First-principles data

Calculations on vanadium replacing molybdenum (site 2 of 2) in Ca3 Mo1 O6 in R-3 (1/4 substitution) with DFT-HSE06 yield a substitution energy of 1.83 eV.
With DFT-PBEsol, we obtain for Au substituting for Ag in Mg13Ag2 in P-1 (1 in 6) a substitution energy of -0.90 eV.
With r²SCAN+SOC, we obtain for tin replacing indium in C2 Hf4 In1 Mg1 in P-6m2 (1/4 substitution) (remark: doubtful: it includes the strain energy of another functional's geometry) a substitution energy of -0.25 eV.
With DFT-HSE06, we obtain for cobalt replacing boron (site 4 of 4) in beta-B3Si (1/48 substitution) a substitution energy of 2.70 eV.
With r²SCAN+D3(BJ), we obtain for selenium replacing phosphorus (site 4 of 6) in Al2 Ga1 P3 in Pm (1/12 substitution) a substitution energy of 0.77 eV.
With OFR2, we obtain for Bi substituting for Sb (next to 4 Ca and 8 Sb) in CaSb2 in Fddd (1 in 16) (remark: doubtful: it includes the strain energy of another functional's geometry) a substitution energy of 0.10 eV.
With DFT-PBEsol, we obtain for vanadium replacing tantalum in Mo1 Nb3 Ta1 W3 in R3m (1/4 substitution) a substitution energy of 0.16 eV.
With LAK, we obtain for tantalum replacing lanthanum in double perovskite MgLa2GeO6 (1/6 substitution) (remark: doubtful: it includes the strain energy of another functional's geometry) a substitution energy of 4.47 eV.
Calculations on magnesium replacing hafnium in Hf2 S1 in P63/mmc (1/16 substitution) with r²SCAN+rVV10 yield a substitution energy of 0.70 eV.
With DFT-HSE06, we obtain for cobalt replacing iridium in Ir1 Mg4 Zn1 in I4/mcm (1/8 substitution) a substitution energy of 2.44 eV.
Calculations on lithium replacing titanium in Co7 Ge6 Ti4 in Im-3m (1/8 substitution) with DFT-PBEsol yield a substitution energy of 1.16 eV.
Calculations on Sn substituting for Ni in Ti2Ni in Fd-3m (1 in 8) with MACE-MPA-0 (machine-learned potential) yield a substitution energy of 0.50 eV.